First-principles data

[LDA] SnCdPb2Te4 in P4mm, No. 99 (remark: doubtful: it includes the strain energy of another functional's geometry): formation enthalpy = -0.3 eV/atom
[HSE06] NbV in Fd-3m, No. 227 (remark: doubtful: a missing or small moment may come from starting with too little spin, or none): formation enthalpy = 0.1 eV/atom